crystal  system  method  remark  result
the reaction AlH(CH3)2* → AlH(CH3)* + CH3* on Al-terminated RuAl(100) precovered with 11.2 CO per nm²  1.07 nm² cell  rev-vdW-DF2  this method puts whole depositions too far uphill; an adsorbed state may be short-lived; the layer rearranges into a higher form than its reference, and a lower one may exist  reaction energy with each species adsorbed separately 0.75 eV
otherwise clean GaAs(001) with the β2(2×4) reconstruction  reaction SH* → S* + H* (decomposition of an adsorbed fragment; the group's H moves to a surface As atom that is three or more bonds from its site, and its S atom bonds to a surface Ga atom that is two bonds from its site) at a threefold atom at the trench's edge and the dimer atom that it bears (Ga-SH and As-H), surface supercell of 2.55 nm²  HSE06-D3(BJ)//r²SCAN+rVV10  not checked against measurements  reaction energy 0.70 eV
reaction Al(CH3CH(CH2)CH3)2Cl* → Al(CH3CH(CH2)CH3)Cl* + CH3CH(CH2)CH3* on Al/Cu-terminated θ-CuAl2(101)  -  optB88-vdW//rev-vdW-DF2  this method puts whole depositions too far uphill  reaction energy with each species adsorbed separately 0.02 eV
the reaction HCHO* → CH2* + O* on Ru(0001) precovered with 2.9 CH2CHCH2 per nm²  1.02 nm² cell  r²SCAN+rVV10//rev-vdW-DF2  not checked against measurements  reaction energy with each species adsorbed separately -1.08 eV
otherwise clean InAs(110)  reaction CH3* + H* → CH4(g) (recombinative desorption) at two bonded surface atoms (In-CH3 and As-H), 1.57 nm² cell  RPBE//r²SCAN+rVV10  not checked against measurements  ΔE to the non-interacting products (reaction energy) -0.88 eV; ΔE_rxn (adsorbed products, before desorption) -0.75 eV; desorption energy of the volatile product -0.13 eV
the reaction CH2CCHC* → CHCCHC* + H* on Rh(100)  -  rev-vdW-DF2  not checked against measurements  reaction energy with each species adsorbed separately -0.41 eV
otherwise clean Si₀.₅Ge₀.₅(001)-2×1 with its in-plane lattice constant fixed to that of Si (strain −2.0%)  reaction AsH* → As* + H* (decomposition of an adsorbed fragment; the group's H moves to a surface Si atom that is two bonds from its site) bridging the two atoms of one dimer (Si and Si), surface supercell of 2.36 nm²  r²SCAN+rVV10  not checked against measurements; one random arrangement of the alloy  reaction energy -0.13 eV
SiI₂OH* → SiI₂* + OH* on Si-terminated Mo₅Si₃(110)  -  rev-vdW-DF2  not checked against measurements  reaction energy with each species adsorbed separately -0.12 eV